ωB97X-D3(BJ) run on transition state of the gas-phase ligand exchange SiH(CH3)2(N(CH3)2) + BH3 → SiH2(CH3)(N(CH3)2) + BH2CH3, singlet PES finished: distance between the B and C atoms of the bond being made = 1.92 Å, Mayer bond order (MBO) of the B–C bond being formed = 0.46